RbNaCeF6 in P-31c was studied in r²SCAN, where its cell volume per atom equals 20 Å³ per atom.
orthorhombic La<sub>2</sub>Ag<sub>3</sub>Au<sub>4</sub> in Fmmm was studied in r²SCAN, where its cell volume per atom equals 22 Å³ per atom.
tetragonal LaTiGe in P4/nmm was studied in r²SCAN, where its cell volume per atom equals 24 Å³ per atom.
Within r²SCAN, cubic Ni<sub>5</sub>PtSe<sub>8</sub> in F-43m is found to have a cell volume per atom of 18 Å³ per atom.
ThRe4P2 in Cmmm was studied in r²SCAN, where its cell volume per atom equals 16 Å³ per atom.
Within r²SCAN, orthorhombic BaSrCa in Fmm2 is found to have a cell volume per atom of 56 Å³ per atom.
Y2Ni2Ag3 in Cmmm was studied in r²SCAN, where its cell volume per atom equals 19 Å³ per atom.
orthorhombic Hg<sub>5</sub>InI in Imm2 was studied in r²SCAN, where its cell volume per atom equals 32 Å³ per atom.
Within r²SCAN, monoclinic Rb<sub>4</sub>AmO<sub>4</sub> in C2/m is found to have a cell volume per atom of 22 Å³ per atom.
monoclinic Pd<sub>4</sub>Sn<sub>3</sub>Si in Pm was studied in r²SCAN, where its cell volume per atom equals 18 Å³ per atom.
Within r²SCAN, BaPt2SnSb in P4/nmm is found to have a cell volume per atom of 24 Å³ per atom.
Within r²SCAN, monoclinic Y<sub>3</sub>Zn<sub>4</sub>Sn<sub>2</sub> in C2/m is found to have a cell volume per atom of 22 Å³ per atom.
monoclinic Ba<sub>3</sub>Pa<sub>2</sub>PuAs<sub>6</sub> in C2/m was studied in r2SCAN+rVV10, where its cell volume per atom equals 30 Å³ per atom.
Within r²SCAN, cubic CaGaF<sub>6</sub> in Fm-3m is found to have a cell volume per atom of 18 Å³ per atom.
monoclinic In<sub>2</sub>V<sub>3</sub>Cl<sub>8</sub> in C2/m was studied in r2SCAN+U+rVV10, where its cell volume per atom equals 27 Å³ per atom.
Within r²SCAN, monoclinic K<sub>2</sub>Hg<sub>2</sub>TeO<sub>6</sub> in C2/m is found to have a cell volume per atom of 16 Å³ per atom.
Within r²SCAN, NaSc2F7 in Cmmm is found to have a cell volume per atom of 14 Å³ per atom.
Within r2SCAN+rVV10, monoclinic NdYb<sub>3</sub>S<sub>6</sub> in P2<sub>1</sub>/m is found to have a cell volume per atom of 23 Å³ per atom.
tetragonal Cu<sub>2</sub>AlSnSe<sub>4</sub> in I-42m was studied in r²SCAN, where its cell volume per atom equals 24 Å³ per atom.
RaSrMgWO6 in F-43m was studied in r²SCAN, where its cell volume per atom equals 13 Å³ per atom.
Within r2SCAN+U, monoclinic Ra<sub>2</sub>MoF<sub>8</sub> in C2/m is found to have a cell volume per atom of 20 Å³ per atom.
Within r²SCAN, orthorhombic YPt<sub>2</sub>In<sub>5</sub> in Immm is found to have a cell volume per atom of 22 Å³ per atom.
Within r2SCAN+rVV10, C12H8CuN5S2 in P-1 is found to have a cell volume per atom of 11 Å³ per atom.
monoclinic Cs<sub>2</sub>KTl<sub>3</sub>F<sub>6</sub> in C2/m was studied in r²SCAN, where its cell volume per atom equals 23 Å³ per atom.
orthorhombic MnAl<sub>2</sub>WO<sub>8</sub> in Cmmm was studied in r2SCAN+U, where its cell volume per atom equals 10 Å³ per atom.
Within r2SCAN+U, Mn3O4F2 in Cm is found to have a cell volume per atom of 10 Å³ per atom.
C15H9NO4 in P-1 was studied in r2SCAN+rVV10, where its cell volume per atom equals 10 Å³ per atom.
Within r²SCAN, monoclinic La<sub>2</sub>MoCrC<sub>3</sub> in Cm is found to have a cell volume per atom of 16 Å³ per atom.
Within r2SCAN+rVV10, hexagonal CsHoS<sub>2</sub> in P6<sub>3</sub>/mmc is found to have a cell volume per atom of 28 Å³ per atom.
Within r2SCAN+U+rVV10, Cs8Ni3O8 in C2/m is found to have a cell volume per atom of 26 Å³ per atom.
Within r²SCAN, monoclinic Fe<sub>2</sub>Ni<sub>2</sub>Cu in C2/m is found to have a cell volume per atom of 11 Å³ per atom.
Within r2SCAN+rVV10, monoclinic C<sub>12</sub>H<sub>20</sub>N<sub>2</sub>O<sub>2</sub>S in P2<sub>1</sub> is found to have a cell volume per atom of 9 Å³ per atom.